Calculated properties

Crystal, Case, Theory, E_sol(Sn_Ge) [eV], Solution energy of Sn on the Ge site at saturation [eV], Misfit volume of substitutional tin on the germanium sublattice [Å³]
monoclinic iron germanide, isolated Sn solute atom, r2SCAN, 0.45, 0.45, 7.4